| Crystal | Symmetry | Functional | Lowest optical phonon frequency at Γ (imaginary shown as negative) [cm-1] |
|---|---|---|---|
| ordered Ba0.5Ca0.5Eu2 | P4/mmm | r²SCAN | 24.71 |